First-principles data

Crystal & Space group & System & Theory & Remark & Result \\
\hline
NbRhCuIn & F-43m & - & HSE06 & - & calculated direct band gap 1.149 eV \\
Eu2Hf2O7 & Fd-3m, No. 227 & - & EV93 & - & density of states within about 0.4 eV of the Fermi energy 0.587 states/eV per atom; electron spin polarization in an energy window around E_F 99.01 %; maximum spin magnetic moment on a single atom 6.052 μ_B \\
CsRbSb2S4(100) surface & C2, No. 5 & thickness t = 19.7 Å & PBEsol & - & surface energy per unit area 0.19 J m⁻² \\
BaCuCrTe3 & P21/m & - & BEEF-vdW & - & maximum spin magnetic moment on a single atom 3.176 μ_B \\
Hf4GaSnN2 & P-6m2 & (11-20) surface, 8.0 Å film & HSE06 & doubtful: it includes the strain energy of another functional's geometry & surface energy per unit area 1.76 J m⁻² \\
CsMgAgSe2 & C2/m, No. 12 & neutral Ag_{Mg}, supercell size: 30 atoms, reference: pure elements & MACE-MPA-0 (machine-learned potential) & - & formation energy E_f 1.92 eV \\
W2SeTe3 & P-3m1, No. 164 & P_{Se}, sublattice concentration 1/8 & SOGGA & doubtful: the moment doesn't fit the electron count, so bands are partly filled on this k-mesh & calculated gap between the highest occupied and lowest unoccupied levels 0.000 eV \\
B4PAs2Sb & R3m & (11-20) surface, 3.4 Å film & LDA & - & E_vac − E_CBM 4.28 eV \\
Mn2CoAl & F-43m, No. 216 & Li_{Mn} (next to 4 Co and 4 Mn), sublattice concentration 1/16 & r2SCAN+rVV10 & - & total spin moment m_s of the cell 58 μ_B; maximum spin magnetic moment on a single atom 3.538 μ_B \\
SrMgAg5 & - & (100) surface slab, thickness ~7 Å, Cu replacing the outermost Ag atoms & r2SCAN & - & WF 3.94 eV \\
AgAlO2 & Pna21 & (100) surface, 10.7 Å film & HISS+SOC & - & calculated direct band gap 3.156 eV \\
Zn7S6Te & R3m, No. 160 & - & r2SCAN & - & lattice parameter a 3.886 Å; c-axis length 66.65 Å \\